Task: estimate the LDA result for the (100) orthorhombic ZrAsS surface (No. 71) (5.4 Å slab).
Answer: work function Φ 3.9 eV

Task: estimate the HSE06 result for a (100) surface slab of Sn2Al2Ba3 (≈11 Å thick, Al → Ga substitution at the outermost Al sites).
Answer: work function Φ 3.2 eV

Task: estimate the r2SCAN+D3(BJ)-ATM+SOC result for an atomically thin sheet of rhombohedral RhAg2Cl6 (No. 148) (layer number N = 1).
Answer: work function Φ 7.0 eV

Task: estimate the r2SCAN result for the (110) surface of RuPt8 (I4/mmm) (5.9 Å film).
Answer: work function Φ 5.7 eV

Q: What does PBEsol give for the (100) surface of HfTaGe (I4/mmm) (7.7 Å film)?
A: The work function Φ is 4.3 eV.

Task: estimate the r2SCAN+SOC result for the (110) surface of Nb3Ru4Al (P4/mmm) (8.7 Å film).
Answer: work function Φ 4.5 eV

Task: estimate the r2SCAN result for the (110) monoclinic NiPt2Mg8 surface (No. 12) (12.8 Å slab).
Answer: work function Φ 3.6 eV

Task: estimate the r2SCAN result for the (11-20) trigonal Rh3Mn2Ge surface (No. 164) (8.5 Å slab).
Answer: work function Φ 4.5 eV

Task: estimate the r2SCAN result for the (100) tetragonal BiYBa surface (No. 139) (7.3 Å slab).
Answer: work function Φ 2.7 eV

Task: estimate the LDA result for the (11-20) trigonal InAg4Au surface (No. 156) (4.4 Å slab).
Answer: work function Φ 4.7 eV

Q: What does r2SCAN give for the (110) tetragonal Ga3PdIr2 surface (No. 123) (10.3 Å slab)?
A: The work function Φ is 5.0 eV.

Task: estimate the r2SCAN result for a (100) surface slab of PbAu2Y2 (≈8 Å thick, Au → Ag substitution at the outermost Au sites).
Answer: work function Φ 3.5 eV

Task: estimate the LDA result for the (110) surface of Ti3Al7 (C2/m) (7.5 Å film).
Answer: work function Φ 4.1 eV

Task: estimate the r2SCAN result for the (110) tetragonal WNb8 surface (No. 139) (6.9 Å slab).
Answer: work function Φ 4.6 eV

Task: estimate the LDA result for the (10-10) trigonal GaCo3Fe2 surface (No. 164) (6.9 Å slab).
Answer: work function Φ 4.4 eV

Task: estimate the r2SCAN result for an atomically thin sheet of monoclinic TiHf2Te6 (No. 12) (layer number N = 1).
Answer: work function Φ 4.9 eV

Task: estimate the PBEsol result for vanadium replacing Ti in a sheet of TiCl2 (1 out of 12).
Answer: work function Φ 3.4 eV

Q: What does r2SCAN give for the (001) surface of NiPS (P21/c) (10.9 Å film)?
A: The work function Φ is 5.2 eV.

Q: What does HSE06 give for the (110) surface of Sc4PS4 (I4/m) (5.8 Å film)?
A: The work function Φ is 3.5 eV.

Task: estimate the r2SCAN result for a (001) surface slab of Zr3As2 (≈10 Å thick, Zr → Ti substitution at the outermost Zr sites) (remark: doubtful).
Answer: work function Φ 3.8 eV

Task: estimate the HSE06 result for the (110) surface of Nb8In (I4/mmm) (13.9 Å film).
Answer: work function Φ 4.5 eV

Task: estimate the PBEsol result for the (110) tetragonal IrMn2Hf3 surface (No. 123) (8.9 Å slab).
Answer: work function Φ 4.3 eV

Task: estimate the PBEsol result for the (100) tetragonal Ga2Zn2Y surface (No. 129) (4.1 Å slab).
Answer: work function Φ 4.1 eV

Q: What does HISS give for the (110) monoclinic Pt3Si surface (No. 12) (13.6 Å slab)?
A: The work function Φ is 5.6 eV.